According to DFT-PBE, AuCuSn8 intermetallic (space group C222) (remark: doubtful) has a DOS near EF (about ±0.2 eV) of 0.484 states/eV per atom.

At the DFT-PBE level, the (100) face of iron cobalt boride (FeCoB2) (space group Pmn2_1) (slab thickness = 6.0 Å) shows a DOS near EF (about ±0.2 eV) of 0.639 states/eV per atom, a spin polarization near the Fermi level of -48.02 % and a maximum spin magnetic moment on a single atom of 1.839 Bohr magnetons.

According to DFT-PBE, the (110) face of face-centered cubic Co (slab thickness = 5.0 Å) has a DOS near EF (about ±0.2 eV) of 1.229 states/eV per atom, a spin polarization near the Fermi level of -72.01 % and a maximum spin magnetic moment on a single atom of 1.817 Bohr magnetons.

According to PBE+D3(BJ), the (001) surface of Au (space group Fm-3m) (14.6 Å film) has a DOS near EF (about ±0.2 eV) of 0.265 states/eV per atom.

At the DFT-PBEsol level, Nb2W3 (space group C2/m) shows a DOS near EF (about ±0.2 eV) of 0.494 states/eV per atom.

At the DFT-PBEsol level, the (11-20) face of niobium vanadium carbide (NbVC) (space group P3m1) (slab thickness = 7.5 Å) shows a DOS near EF (about ±0.2 eV) of 0.767 states/eV per atom.

At the DFT-PBE level, the (111) surface of NiTi2 (space group Fm-3m) (6.7 Å film) shows a DOS near EF (about ±0.2 eV) of 1.942 states/eV per atom.

According to r2SCAN+rVV10, the (010) face of MoGeSi (space group Fdd2) (slab thickness = 6.6 Å) has a DOS near EF (about ±0.2 eV) of 0.527 states/eV per atom.

According to DFT-PBE, the (010) face of ZrGa2 intermetallic (space group Cmmm) (slab thickness = 19.5 Å) has a DOS near EF (about ±0.2 eV) of 0.371 states/eV per atom.

At the DFT-PBEsol level, the (010) surface of NbSb2 (space group C2/m) (7.2 Å film) shows a DOS near EF (about ±0.2 eV) of 0.626 states/eV per atom.

At the DFT-PBE level, the (110) face of LiNiAl2 intermetallic (space group Fm-3m) (slab thickness = 8.3 Å) shows a DOS near EF (about ±0.2 eV) of 0.391 states/eV per atom.

At the DFT-PBE level, the (110) face of CsCl-type ScAg (slab thickness = 7.3 Å) shows a DOS near EF (about ±0.2 eV) of 1.246 states/eV per atom.